Relaxed structures from a DFT study of the reaction F* + SiMe3* → SiMe3F (ligand's removal by a reducing agent's fragment; following SiMe3F → SiMe3* + F*; the grafted Si is bonded to one Ir of the surface) on bare Ir(111)

They can include metastable forms and reference structures, such as a clean host or a free molecule. Learned potentials proposed many of the starting structures, and made any amorphous part.

A slab (C3FH9Ir64Si), relaxed in r2SCAN+rVV10 with the first 32 atoms held:
78
Lattice="10.8437 0 0 -5.4218 9.3909 0 0 0 22.5" pbc="T T F"
Ir 0 1.565 6
Ir 2.711 1.565 6
Ir 5.422 1.565 6
Ir 8.133 1.565 6
Ir -1.355 3.913 6
Ir 1.355 3.913 6
Ir 4.066 3.913 6
Ir 6.777 3.913 6
Ir -2.711 6.261 6
Ir 0 6.261 6
Ir 2.711 6.261 6
Ir 5.422 6.261 6
Ir -4.066 8.608 6
Ir -1.355 8.608 6
Ir 1.355 8.608 6
Ir 4.066 8.608 6
Ir 1.355 0.783 8.213
Ir 4.066 0.783 8.213
Ir 6.777 0.783 8.213
Ir 9.488 0.783 8.213
Ir 0 3.13 8.213
Ir 2.711 3.13 8.213
Ir 5.422 3.13 8.213
Ir 8.133 3.13 8.213
Ir -1.356 5.478 8.213
Ir 1.355 5.478 8.213
Ir 4.066 5.478 8.213
Ir 6.777 5.478 8.213
Ir -2.711 7.826 8.213
Ir 0 7.826 8.213
Ir 2.711 7.826 8.213
Ir 5.422 7.826 8.213
Ir -0.003 0.007 10.391
Ir 2.703 0.004 10.387
Ir 5.419 -0.001 10.385
Ir 8.135 0.002 10.391
Ir -1.351 2.346 10.395
Ir 1.348 2.347 10.391
Ir 6.781 2.348 10.392
Ir 4.055 2.35 10.389
Ir -2.71 4.692 10.391
Ir -0.001 4.692 10.392
Ir 2.705 4.708 10.424
Ir 5.418 4.698 10.387
Ir -1.356 7.046 10.385
Ir 1.368 7.036 10.42
Ir 4.053 7.043 10.424
Ir 6.769 7.053 10.389
Ir 2.72 1.561 12.565
Ir 5.419 1.565 12.567
Ir 8.123 1.565 12.566
Ir -1.361 3.92 12.567
Ir 1.342 3.905 12.562
Ir 4.085 3.897 12.562
Ir 6.777 3.913 12.567
Ir -2.712 6.263 12.567
Ir -0.024 6.26 12.561
Ir 2.711 6.261 12.633
Ir 5.445 6.253 12.562
Ir -4.059 8.603 12.565
Ir -1.354 8.607 12.565
Ir 1.343 8.628 12.562
Ir 4.066 8.624 12.562
Ir 0.001 1.565 12.676
F 2.712 6.252 14.588
Si 0.023 1.582 15.098
H 1.556 3.55 15.429
H -4.46 8.678 15.445
H 8.412 1.913 15.484
H 2.462 2.032 15.455
H -1.589 3.467 15.463
H 4.617 8.634 15.493
C 9.333 2.423 15.785
C 1.522 2.505 15.757
C 5.494 9.223 15.78
H 9.382 2.412 16.88
H 1.484 2.504 16.853
H -5.32 9.267 16.875

A slab (C3FH9Ir64Si), relaxed in r2SCAN+rVV10 with the first 32 atoms held:
78
Lattice="10.8437 0 0 -5.4218 9.3909 0 0 0 22.5" pbc="T T F"
Ir 0 1.565 6
Ir 2.711 1.565 6
Ir 5.422 1.565 6
Ir 8.133 1.565 6
Ir -1.355 3.913 6
Ir 1.355 3.913 6
Ir 4.066 3.913 6
Ir 6.777 3.913 6
Ir -2.711 6.261 6
Ir 0 6.261 6
Ir 2.711 6.261 6
Ir 5.422 6.261 6
Ir -4.066 8.608 6
Ir -1.355 8.608 6
Ir 1.355 8.608 6
Ir 4.066 8.608 6
Ir 1.355 0.783 8.213
Ir 4.066 0.783 8.213
Ir 6.777 0.783 8.213
Ir 9.488 0.783 8.213
Ir 0 3.13 8.213
Ir 2.711 3.13 8.213
Ir 5.422 3.13 8.213
Ir 8.133 3.13 8.213
Ir -1.356 5.478 8.213
Ir 1.355 5.478 8.213
Ir 4.066 5.478 8.213
Ir 6.777 5.478 8.213
Ir -2.711 7.826 8.213
Ir 0 7.826 8.213
Ir 2.711 7.826 8.213
Ir 5.422 7.826 8.213
Ir -0.003 0.007 10.391
Ir 2.704 0.004 10.384
Ir 5.419 0 10.385
Ir 8.134 0.002 10.39
Ir -1.351 2.345 10.395
Ir 1.348 2.347 10.391
Ir 6.782 2.348 10.392
Ir 4.054 2.35 10.389
Ir -2.709 4.692 10.392
Ir -0.001 4.694 10.389
Ir 2.704 4.707 10.425
Ir 5.418 4.698 10.39
Ir -1.357 7.046 10.385
Ir 1.369 7.036 10.419
Ir 4.053 7.042 10.425
Ir 6.769 7.053 10.389
Ir 2.72 1.564 12.564
Ir 5.42 1.565 12.567
Ir 8.124 1.568 12.566
Ir -1.363 3.919 12.566
Ir 1.344 3.903 12.562
Ir 4.085 3.897 12.563
Ir 6.777 3.913 12.568
Ir -2.712 6.263 12.567
Ir -0.023 6.262 12.559
Ir 2.71 6.261 12.635
Ir 5.445 6.253 12.564
Ir -4.061 8.602 12.563
Ir -1.354 8.607 12.563
Ir 1.343 8.628 12.56
Ir 4.07 8.624 12.562
Ir 0.004 1.564 12.679
F 2.703 6.251 14.59
Si 0.026 1.579 15.1
H 0.868 3.929 15.428
H 2.485 1.241 15.454
H 8.433 1.154 15.485
H -0.9 3.879 15.462
H 3.905 9.018 15.473
H -3.787 9.081 15.469
C 1.566 0.738 15.776
C 9.371 0.676 15.789
C 0.005 3.34 15.761
H 9.416 0.692 16.885
H 1.535 0.768 16.872
H 0.029 3.311 16.858

A slab (C3FH9Ir64Si), relaxed in r2SCAN+rVV10 with the first 32 atoms held:
78
Lattice="10.8437 0 0 -5.4218 9.3909 0 0 0 22.5" pbc="T T F"
Ir 0 1.565 6
Ir 2.711 1.565 6
Ir 5.422 1.565 6
Ir 8.133 1.565 6
Ir -1.355 3.913 6
Ir 1.355 3.913 6
Ir 4.066 3.913 6
Ir 6.777 3.913 6
Ir -2.711 6.261 6
Ir 0 6.261 6
Ir 2.711 6.261 6
Ir 5.422 6.261 6
Ir -4.066 8.608 6
Ir -1.355 8.608 6
Ir 1.355 8.608 6
Ir 4.066 8.608 6
Ir 1.355 0.783 8.213
Ir 4.066 0.783 8.213
Ir 6.777 0.783 8.213
Ir 9.488 0.783 8.213
Ir 0 3.13 8.213
Ir 2.711 3.13 8.213
Ir 5.422 3.13 8.213
Ir 8.133 3.13 8.213
Ir -1.356 5.478 8.213
Ir 1.355 5.478 8.213
Ir 4.066 5.478 8.213
Ir 6.777 5.478 8.213
Ir -2.711 7.826 8.213
Ir 0 7.826 8.213
Ir 2.711 7.826 8.213
Ir 5.422 7.826 8.213
Ir 0.002 0.009 10.385
Ir 2.704 0.011 10.392
Ir 5.414 0.005 10.388
Ir 8.13 0.003 10.386
Ir -1.349 2.348 10.396
Ir 4.055 2.345 10.397
Ir 6.766 2.349 10.391
Ir 1.363 2.36 10.433
Ir -2.713 4.697 10.384
Ir 0.011 4.684 10.416
Ir 2.695 4.684 10.42
Ir 5.41 4.692 10.393
Ir 1.351 7.042 10.388
Ir 4.064 7.043 10.385
Ir -4.07 7.051 10.389
Ir -1.362 7.051 10.391
Ir -0.021 1.549 12.566
Ir 5.435 1.564 12.566
Ir 8.129 1.564 12.567
Ir -1.384 3.911 12.56
Ir 1.351 3.925 12.626
Ir 4.088 3.916 12.566
Ir 6.778 3.917 12.567
Ir -2.714 6.256 12.565
Ir -0.011 6.282 12.557
Ir 2.721 6.285 12.558
Ir 5.423 6.262 12.567
Ir -4.076 8.596 12.563
Ir -1.353 8.598 12.562
Ir 1.36 8.608 12.564
Ir 4.065 8.608 12.564
Ir 2.73 1.537 12.671
F 1.26 4.081 14.577
Si 2.817 1.331 15.105
H -2.243 8.242 15.412
H -0.689 9.1 15.399
H 0.591 0.311 15.543
H 0.461 2.087 15.461
H 3.396 3.737 15.477
H 4.843 2.7 15.561
C -1.735 9.163 15.712
C 1.078 1.255 15.805
C 3.783 2.775 15.818
H -1.742 9.195 16.809
H 1.135 1.311 16.899
H 3.699 2.748 16.911

A slab (C3FH9Ir64Si), relaxed in r2SCAN+rVV10 with the first 32 atoms held:
78
Lattice="10.8437 0 0 -5.4218 9.3909 0 0 0 22.5" pbc="T T F"
Ir 0 1.565 6
Ir 2.711 1.565 6
Ir 5.422 1.565 6
Ir 8.133 1.565 6
Ir -1.356 3.913 6
Ir 1.356 3.913 6
Ir 4.066 3.913 6
Ir 6.777 3.913 6
Ir -2.711 6.261 6
Ir 0 6.261 6
Ir 2.711 6.261 6
Ir 5.422 6.261 6
Ir -4.066 8.608 6
Ir -1.356 8.608 6
Ir 1.356 8.608 6
Ir 4.066 8.608 6
Ir 1.356 0.783 8.214
Ir 4.066 0.783 8.214
Ir 6.777 0.783 8.214
Ir 9.488 0.783 8.214
Ir 0 3.13 8.214
Ir 2.711 3.13 8.214
Ir 5.422 3.13 8.214
Ir 8.133 3.13 8.214
Ir -1.356 5.478 8.214
Ir 1.356 5.478 8.214
Ir 4.066 5.478 8.214
Ir 6.777 5.478 8.214
Ir -2.711 7.826 8.214
Ir 0 7.826 8.214
Ir 2.711 7.826 8.214
Ir 5.422 7.826 8.214
Ir -0.006 0.013 10.425
Ir 2.707 0.002 10.391
Ir -1.343 2.341 10.42
Ir 1.342 2.347 10.425
Ir 4.058 2.357 10.39
Ir 6.775 2.35 10.385
Ir 0.001 4.697 10.39
Ir 2.708 4.702 10.391
Ir 5.415 4.7 10.385
Ir 8.13 4.696 10.385
Ir -1.351 7.043 10.393
Ir 1.36 7.041 10.395
Ir 4.059 7.043 10.391
Ir 6.765 7.046 10.39
Ir 0.001 9.387 10.393
Ir 2.71 9.389 10.39
Ir -0.001 1.566 12.634
Ir 2.733 1.558 12.564
Ir 5.421 1.567 12.568
Ir 8.108 1.566 12.559
Ir -1.368 3.932 12.56
Ir 1.359 3.929 12.562
Ir 4.071 3.906 12.564
Ir 6.779 3.912 12.563
Ir -2.714 6.26 12.568
Ir -0.008 6.263 12.566
Ir 5.431 6.26 12.564
Ir -4.048 8.592 12.565
Ir -1.356 8.608 12.569
Ir 1.348 8.614 12.566
Ir 4.055 8.598 12.562
Ir 2.714 6.259 12.681
F -0.006 1.561 14.589
Si 2.721 6.269 15.101
H 3.67 8.574 15.437
H 4.229 4.302 15.463
H 1.094 4.391 15.478
H 5.156 5.808 15.474
H 0.263 5.951 15.459
H 1.903 8.607 15.468
C 4.211 5.349 15.782
C 1.177 5.44 15.78
C 2.781 8.025 15.767
H 4.169 5.366 16.877
H 1.209 5.47 16.875
H 2.802 7.99 16.863

A slab (C3FH9Ir64Si), relaxed in r2SCAN+rVV10 with the first 32 atoms held:
78
Lattice="10.8437 0 0 -5.4218 9.3909 0 0 0 25" pbc="T T F"
Ir 0 1.565 6
Ir 2.711 1.565 6
Ir 5.422 1.565 6
Ir 8.133 1.565 6
Ir -1.355 3.913 6
Ir 1.355 3.913 6
Ir 4.066 3.913 6
Ir 6.777 3.913 6
Ir -2.711 6.261 6
Ir 0 6.261 6
Ir 2.711 6.261 6
Ir 5.422 6.261 6
Ir -4.066 8.608 6
Ir -1.355 8.608 6
Ir 1.355 8.608 6
Ir 4.066 8.608 6
Ir 1.355 0.783 8.213
Ir 4.066 0.783 8.213
Ir 6.777 0.783 8.213
Ir 9.488 0.783 8.213
Ir 0 3.13 8.213
Ir 2.711 3.13 8.213
Ir 5.422 3.13 8.213
Ir 8.133 3.13 8.213
Ir -1.356 5.478 8.213
Ir 1.355 5.478 8.213
Ir 4.066 5.478 8.213
Ir 6.777 5.478 8.213
Ir -2.711 7.826 8.213
Ir 0 7.826 8.213
Ir 2.711 7.826 8.213
Ir 5.422 7.826 8.213
Ir -0.003 0.007 10.391
Ir 2.704 0.004 10.385
Ir 5.418 0 10.385
Ir 8.134 0.002 10.39
Ir -1.351 2.345 10.395
Ir 1.348 2.347 10.391
Ir 6.781 2.348 10.392
Ir 4.054 2.35 10.389
Ir -2.71 4.692 10.392
Ir -0.001 4.693 10.389
Ir 2.705 4.708 10.424
Ir 5.418 4.698 10.39
Ir -1.357 7.045 10.385
Ir 1.368 7.036 10.419
Ir 4.053 7.043 10.425
Ir 6.769 7.053 10.389
Ir 2.719 1.564 12.564
Ir 5.419 1.565 12.568
Ir 8.124 1.567 12.566
Ir -1.362 3.919 12.566
Ir 1.344 3.903 12.562
Ir 4.085 3.897 12.564
Ir 6.777 3.913 12.569
Ir -2.712 6.263 12.567
Ir -0.024 6.261 12.558
Ir 2.71 6.261 12.634
Ir 5.445 6.253 12.564
Ir -4.061 8.602 12.564
Ir -1.354 8.607 12.563
Ir 1.342 8.628 12.559
Ir 4.07 8.624 12.562
Ir 0.003 1.564 12.681
F 2.707 6.264 14.588
Si 0.01 1.568 15.102
H 8.414 1.146 15.474
H 2.465 1.217 15.455
H -0.912 3.868 15.464
H 0.855 3.91 15.45
H 3.885 9.011 15.461
H -3.815 9.062 15.471
C 1.545 0.72 15.779
C 9.35 0.668 15.779
C -0.013 3.324 15.771
H 1.515 0.749 16.874
H 9.392 0.68 16.875
H -0.001 3.288 16.867
